{"compound": "Mg5ZnS2Te4", "space_group": "Cm", "method": "PET-OMat-S+D3(BJ) (machine-learned potential)", "shear modulus (Hill average) [GPa]": 14.89, "Young's modulus (Hill average) [GPa]": 40.14, "highest zone-centre vibration of the computed cell [cm⁻¹]": 347.8, "energy of mixing from Zn3STe2 and Mg3STe2 in the Imm2 structure [meV/atom]": 19.80, "Poisson's ratio (Hill average)": 0.348, "longitudinal speed of sound in a polycrystal [km/s]": 4.138}
{"compound": "Gd2Ni2GeSi", "space_group": "P-6m2", "method": "PET-OMat-S (machine-learned potential)", "shear modulus (Hill average) [GPa]": 29.89, "Young's modulus (Hill average) [GPa]": 80.56, "elastic constant C11 [GPa]": 149.3, "elastic constant C12 [GPa]": 98.84, "elastic constant C13 [GPa]": 66.93, "elastic constant C33 [GPa]": 86.58}
{"compound": "cesium silver bromide (Cs3Ag2Br)", "space_group": "P4/mmm", "method": "SevenNet-l3i5 (machine-learned potential)", "shear modulus (Hill average) [GPa]": 4.68, "Young's modulus (Hill average) [GPa]": 12.39, "elastic constant C11 [GPa]": 20.42, "elastic constant C12 [GPa]": 5.91, "elastic constant C13 [GPa]": 8.10, "elastic constant C33 [GPa]": 21.55}
{"compound": "In4SbPBi2", "space_group": "I-4", "method": "GGA-PBEsol", "shear modulus (Hill average) [GPa]": 18.91, "Young's modulus (Hill average) [GPa]": 49.53, "highest zone-centre vibration of the computed cell [cm⁻¹]": 288.7, "energy of mixing from In2SbBi and In2PBi in the I-42d structure [meV/atom]": 6.347, "Poisson's ratio (Hill average)": 0.310, "longitudinal speed of sound in a polycrystal [km/s]": 3.278}
{"compound": "Mn-Fe-Zn compound MnFe2Zn4", "space_group": "R-3m", "method": "MACE-MPA-0 (machine-learned potential)", "shear modulus (Hill average) [GPa]": 28.43, "Young's modulus (Hill average) [GPa]": 77.81, "elastic constant C11 [GPa]": 185.8, "elastic constant C12 [GPa]": 70.19, "elastic constant C13 [GPa]": 44.42, "elastic constant C33 [GPa]": 199.3}
{"compound": "Ca4AsPO", "space_group": "I4mm", "method": "PET-OMat-S+D3(BJ) (machine-learned potential)", "shear modulus (Hill average) [GPa]": 45.24, "Young's modulus (Hill average) [GPa]": 109.6, "elastic constant C11 [GPa]": 139.8, "elastic constant C12 [GPa]": 26.27, "elastic constant C13 [GPa]": 30.61, "elastic constant C33 [GPa]": 116.8}
{"compound": "sodium gallium germanide (NaGaGe)", "space_group": "P63/mmc", "method": "SevenNet-0+D3(BJ) (machine-learned potential)", "remark": "doubtful: it relaxed to a cell whose proportions differ from the given one's by over 8%", "shear modulus (Hill average) [GPa]": 13.25, "Young's modulus (Hill average) [GPa]": 35.24, "elastic constant C11 [GPa]": 81.29, "elastic constant C12 [GPa]": 44.97, "elastic constant C13 [GPa]": 26.29, "elastic constant C33 [GPa]": 26.26}
{"compound": "K2NaOBr", "space_group": "P4/mmm", "method": "GGA-PBEsol", "shear modulus (Hill average) [GPa]": 16.31, "Young's modulus (Hill average) [GPa]": 40.20, "elastic constant C11 [GPa]": 50.54, "elastic constant C12 [GPa]": 7.95, "elastic constant C13 [GPa]": 11.73}
{"compound": "Sc-Rh-Ni compound Sc2RhNi", "space_group": "P4/mmm", "method": "MACE-MPA-0 (machine-learned potential)", "shear modulus (Hill average) [GPa]": 48.67, "Young's modulus (Hill average) [GPa]": 129.0, "elastic constant C11 [GPa]": 196.8, "elastic constant C12 [GPa]": 81.86, "elastic constant C13 [GPa]": 87.01, "elastic constant C33 [GPa]": 204.7}
{"compound": "MoGeSi", "space_group": "I4mm", "method": "PET-OMAD-S (machine-learned potential)", "shear modulus (Hill average) [GPa]": 141.8, "Young's modulus (Hill average) [GPa]": 339.2, "elastic constant C11 [GPa]": 338.9, "elastic constant C12 [GPa]": 109.5, "elastic constant C13 [GPa]": 91.73, "elastic constant C33 [GPa]": 412.1}
{"compound": "Ba2MnZn2P2O2", "space_group": "I4/mmm", "method": "PET-OMat-S (machine-learned potential)", "shear modulus (Hill average) [GPa]": 38.06, "Young's modulus (Hill average) [GPa]": 93.92, "elastic constant C11 [GPa]": 121.1, "elastic constant C12 [GPa]": 51.82, "elastic constant C13 [GPa]": 33.77, "elastic constant C33 [GPa]": 72.63}
{"compound": "LaAgAs", "space_group": "P-6m2", "method": "SevenNet-0 (machine-learned potential)", "shear modulus (Hill average) [GPa]": 17.82, "Young's modulus (Hill average) [GPa]": 49.51, "Poisson's ratio (Hill average)": 0.389, "longitudinal speed of sound in a polycrystal [km/s]": 3.663, "transverse speed of sound in a polycrystal [km/s]": 1.560, "elastic Debye temperature [K]": 181.2}
{"compound": "Rb4Au2HCl", "space_group": "P2/m", "method": "HISS", "shear modulus (Hill average) [GPa]": 5.99, "Young's modulus (Hill average) [GPa]": 15.26, "highest zone-centre vibration of the computed cell [cm⁻¹]": 441.9, "Poisson's ratio (Hill average)": 0.273, "longitudinal speed of sound in a polycrystal [km/s]": 2.136, "transverse speed of sound in a polycrystal [km/s]": 1.193}
{"compound": "La-Ni-Pt-Bi compound La4NiPt3Bi4", "space_group": "P-43m", "method": "GGA-PBEsol", "shear modulus (Hill average) [GPa]": 36.87, "Young's modulus (Hill average) [GPa]": 96.73, "highest zone-centre vibration of the computed cell [cm⁻¹]": 154.1, "energy of mixing from LaNiBi and LaPtBi in the F-43m structure [meV/atom]": 7.798, "Poisson's ratio (Hill average)": 0.312, "longitudinal speed of sound in a polycrystal [km/s]": 3.553}
{"compound": "Ti3NbCN3", "space_group": "R3m", "method": "PET-MAD-S 1.6 (machine-learned potential)", "shear modulus (Hill average) [GPa]": 151.8, "Young's modulus (Hill average) [GPa]": 380.0, "elastic constant C11 [GPa]": 442.4, "elastic constant C12 [GPa]": 144.4, "elastic constant C13 [GPa]": 173.5, "elastic constant C33 [GPa]": 426.0}
{"compound": "Y4Te3S4", "space_group": "C2/m", "method": "DFT-LDA", "shear modulus (Hill average) [GPa]": 29.39, "Young's modulus (Hill average) [GPa]": 76.13, "Poisson's ratio (Hill average)": 0.295, "longitudinal speed of sound in a polycrystal [km/s]": 4.467, "transverse speed of sound in a polycrystal [km/s]": 2.407}
{"compound": "Ru-Rh-Al compound RuRhAl2", "space_group": "P4/mmm", "method": "PET-OMAD-S (machine-learned potential)", "shear modulus (Hill average) [GPa]": 111.7, "Young's modulus (Hill average) [GPa]": 282.1, "elastic constant C11 [GPa]": 348.7, "elastic constant C12 [GPa]": 111.8, "elastic constant C13 [GPa]": 133.2, "elastic constant C33 [GPa]": 330.7}
{"compound": "AuIrSe2", "space_group": "R-3m", "method": "PET-OMAD-S (machine-learned potential)", "shear modulus (Hill average) [GPa]": 25.24, "Young's modulus (Hill average) [GPa]": 70.13, "elastic constant C11 [GPa]": 127.2, "elastic constant C12 [GPa]": 67.58, "elastic constant C13 [GPa]": 87.82, "elastic constant C33 [GPa]": 284.5}
{"compound": "In2GeS", "space_group": "I-42d", "method": "GGA-PBEsol", "shear modulus (Hill average) [GPa]": 20.94, "Young's modulus (Hill average) [GPa]": 55.13, "elastic constant C11 [GPa]": 64.93, "elastic constant C12 [GPa]": 43.01, "elastic constant C13 [GPa]": 40.74, "elastic constant C33 [GPa]": 71.62}
{"compound": "hafnium zirconate", "space_group": "Pmn21", "method": "PET-OMAD-S (machine-learned potential)", "shear modulus (Hill average) [GPa]": 85.15, "Young's modulus (Hill average) [GPa]": 228.1, "Poisson's ratio (Hill average)": 0.339, "longitudinal speed of sound in a polycrystal [km/s]": 6.103, "transverse speed of sound in a polycrystal [km/s]": 3.010, "elastic Debye temperature [K]": 469.7}
{"compound": "Ti-Mo compound TiMo2", "space_group": "Cmmm", "method": "PET-OMat-S (machine-learned potential)", "shear modulus (Hill average) [GPa]": 30.86, "Young's modulus (Hill average) [GPa]": 87.83, "Poisson's ratio (Hill average)": 0.423, "longitudinal speed of sound in a polycrystal [km/s]": 5.247, "transverse speed of sound in a polycrystal [km/s]": 1.915, "elastic Debye temperature [K]": 258.1}
{"compound": "MgLaNO", "space_group": "Pmc21", "method": "GGA-PBEsol", "shear modulus (Hill average) [GPa]": 26.88, "Young's modulus (Hill average) [GPa]": 72.93, "Poisson's ratio (Hill average)": 0.356, "longitudinal speed of sound in a polycrystal [km/s]": 4.924, "transverse speed of sound in a polycrystal [km/s]": 2.325}
{"compound": "barium strontium indium oxide (BaSr2In4O9)", "space_group": "R32", "method": "GGA-PBEsol", "shear modulus (Hill average) [GPa]": 39.96, "Young's modulus (Hill average) [GPa]": 108.1, "elastic constant C11 [GPa]": 200.8, "elastic constant C12 [GPa]": 98.17, "elastic constant C13 [GPa]": 66.66, "elastic constant C33 [GPa]": 234.1}
{"compound": "NaAlSnTeSe3", "space_group": "P1", "method": "PET-OMat-S (machine-learned potential)", "shear modulus (Hill average) [GPa]": 8.26, "Young's modulus (Hill average) [GPa]": 21.27, "highest zone-centre vibration of the computed cell [cm⁻¹]": 360.0, "energy of mixing from NaAlSnSe4 and NaAlSnTe4 in the I-4 structure [meV/atom]": 1.237, "Poisson's ratio (Hill average)": 0.288, "longitudinal speed of sound in a polycrystal [km/s]": 2.684}